DFT results

formula; system; functional; remark; net Bader charge per area of the Cl [e/nm²]
interface between two L1_2-Al₃Sc(111) slabs with 3.5 interfacial Cl atoms per nm²; bottom layer named first, in-plane close-packed rows parallel, upper lead aligned with lower lead; r2SCAN; an idealized interface; -3.3